DFT results

formula  case  method  remark  (+1/0) charge transition level above the VBM of amorphous ZrO<sub>2</sub> [eV]
an O vacancy near the interface of amorphous ZrO2 on amorphous Al2O3  0.0 Å into the amorphous Al2O3 from interface 1, at a site bonded to 2 Al + 1 Zr  HISS  one site in one model; the glass itself may hold the carrier; not converged with the cell's size; an unsure charge correction; the same calculation in HSE06 missed its lab check  5.63